Calculated properties

formula & space group & functional & PDOS(E$_{F}$) of chromium 3d orbitals per eV per atom of Cr & PDOS(E$_{F}$) of antimony 5s orbitals per eV per atom of Sb & PDOS(E$_{F}$) of antimony 5p orbitals per eV per atom of Sb & PDOS(E$_{F}$) of fluorine 2p orbitals per eV per atom of F \\
\hline
CrSb$_{2}$F & No. 139 & r2SCAN & 0.23 & 0.020 & 0.25 & 0.043 \\